Computed values

DFT-LDA predicts that Sc2FeCoRh2 (C2/m) has an average DOS within approximately ±0.4 eV of the Fermi level of 0.957 states/eV per atom, a degree of spin polarisation around EF of -15.25 % and a largest on-site spin moment of 2.201 Bohr magnetons.
r²SCAN gives a (100)-oriented surface of orthorhombic nickel monosilicide (Pnma) (thickness t = 13.0 Å) a γ_surf of 2.36 J m-2.
GGA-PBE gives a (101)-oriented surface of Cu2InLa2 (P4/mbm) (thickness t = 7.1 Å) a mean nearest-neighbour (NN) spacing of 2.770 Å, a film thickness measured between the outermost atomic centers of 6.002 Å and a shortest interatomic contact of 2.516 Å.
GGA-PBEsol predicts that a (11-20)-oriented surface of ordered PbS0.6Te0.4 (R-3m) (thickness t = 4.3 Å) has a calculated Eg of 1.38 eV.